Computed values

Within r2SCAN+rVV10, HfO₂ with molybdenum on 6.25% of its cation sites and charge-compensating vacancies on 3.12% of its cation sites, in the polar orthorhombic Pca2_1 phase (fully relaxed, one Hf₂₉Mo₂O₆₄ SQS, uniform shift-across (SA) switching path through Pbcm, O passing through the cation planes) is found to have a mean anion–cation relative displacement of 0.685 Å and an effective charge of an anion over its travel of -2.06 e. Within LC-ωPBE-D3(BJ)/SMD//B3LYP-D4 with no outer waters, the ligand exchange reaction [Pt(H₂O)₄]²⁺ + C₂H₃N₃ → [Pt(C₂H₃N₃)(H₂O)₃]²⁺ + H₂O in water (ligand, in any protonation state: 1,2,4-triazole) (remark: the same calculation in ωB97M-V/SMD missed its lab check; the method's mean absolute error on like measurements is 8.8 log units) is found to have a log10 of the complex formation constant at 25 °C of 13.5. The reaction O-SiMe3* + H2O → O-H* + SiMe3(OH) (inhibitor's displacement; following O-H* + SiMe3(NMe2) → O-SiMe3* + HNMe2; the grafted Si is bonded to one O of the surface) on (0001)-oriented α-Al₂O₃ with a hydroxylated surface, 15.3 bridge-bonded OH per nm² (1.37 nm² slab cell) was studied in r2SCAN+rVV10 (remark: not checked against measurements), where its reactant adsorption energy (negative if bound) equals -0.67 eV and its energy change from the separated reactants to the separated products, at the energetically preferred site found equals 0.07 eV. Within a collision-limit estimate on CCSD(T)//PBE0-D3(BJ), the gas-phase reaction W(tBu)Cl5 → WCl5 + tBu (remark: not checked against measurements; spin-orbit coupling is treated only roughly) is found to have a log10 of the upper-bound first-order rate constant (s⁻¹) in the high-pressure limit at 200 °C of 12.6. Within ωB97M-V//ωB97X-D3(BJ), the gas-phase abstraction Rh(EtCp)(chd) + H → Rh(cyclo[C(CHCH3)CHCHCHCH])(chd) + H2 (chd: 1,3-cyclohexadiene) is found to have a κ_Eck at 100 °C for the highest-lying TS of 3.2, a κ_Eck at 200 °C for the highest-lying TS of 2.1, a κ_Eck at 300 °C for the highest-lying TS of 1.6 and a κ_Eck at 400 °C for the highest-lying TS of 1.4. Within r2SCAN+rVV10, perovskite SrTiO3 with 1 Ga for Ti and 1 Nb for Ti in 4 formula units (lowest arrangement found, stress-free, space group P4, pseudocubic axes a ≤ b ≤ c) (remark: not checked against measurements; functionals disagree on whether it's polar; the cell is polar, so this may be a frozen ferroelectric's response; omits the quantum motion that keeps real SrTiO3 non-polar; includes local shifts around the defects) is found to have an ionic polarisation using formal charges of 4.0 μC/cm2. La-doped wurtzite Ga₀.₇₅Sc₀.₂₅N with La on 12.5% of cation sites (fully relaxed Ga₃₀Sc₁₂La₆N₄₈ supercell, one special quasi-random structure) was studied in r2SCAN+rVV10, where its effective coordination number of gallium equals 3.9, its mean interatomic distance from Ga to its bonded neighbors equals 1.970 Å, its effective coordination number of lanthanum equals 4.2, its mean interatomic distance from La to its bonded neighbors equals 2.352 Å, its effective coordination number of scandium equals 3.9 and its mean interatomic distance from Sc to its bonded neighbors equals 2.097 Å. the gas-phase reaction Si(CH3)2(N(CH3)2)2 + Si(NH2)4 → Si(CH3)2(NH2)(N(CH3)2) + Si(NH2)3(N(CH3)2) (second reactant: a molecular model of an amino group; surface modeled: silicon nitride) was studied in r2SCAN-D4//ωB97X-D3(BJ) (remark: not checked against measurements), where its enthalpy change from reactants to products at 298 K equals 5.8 kJ/mol. layered hexagonal (held flat) GaN with Er on 25% of the cation sites (stress-free, one quasi-random Ga36Er12N48 cell) was studied in r2SCAN+rVV10 (remark: not checked against measurements), where its a lattice parameter equals 3.470 Å and its c lattice parameter equals 4.738 Å. Within rev-vdW-DF2, SF4 adsorbed on bare cubic TaN(100), distorted (coverage 0.65 per nm², reacted: split into S (on Ta) and 4 × F (on Ta), 4 S-F bonds opened) (remark: the thin slab distorts; the surface is metastable, as it has a lower form) is found to have a shortest bond from adsorbate S to surface Ta of 2.16 Å. A Hf atom (in C6H18HfN3; bonded to 3 N, and to N and 2 O of the surface) of the adsorbed product of the step N-H* + Hf(NMe2)4 → N-Hf(NMe2)3* + HNMe2 on aminated monoclinic HfO2(001), with 3.8 bridging NH2 and 3.8 bridging OH per nm² (coverage 0.95 per nm²) was studied in r2SCAN+rVV10 (remark: the surface is metastable, as it has a lower form; the product may have lower forms), where its distance from Hf to its nearest bonded N neighbour equals 2.05 Å, its maximum bond distance r_max(Hf–N) equals 2.27 Å, its hafnium–nitrogen bond distance to the surface equals 2.10 Å, its d_min(Hf_ads–O_surf) equals 2.23 Å, its longest Hf–O bond length to the surface equals 2.50 Å and its height above the topmost non-hydrogen atom of the adsorbate-free surface equals 1.2 Å. Within ωB97M(2)//PBE0-D3(BJ), the gas-phase reaction GaH2(NiPr2) → GaH + HNiPr2 (remark: not checked against measurements) is found to have a HTS − H_reactants at 298 K, single step of 245.5 kJ/mol.